Computed values

MgZr2Pt9 (P4/mmm), +2% biaxial strain in the (110) plane by HSEsol -> volume 15.8 Å³/atom
InAu$_{4}$ (I4/m) by DFT (PBEsol) -> volume 17.7 Å³/atom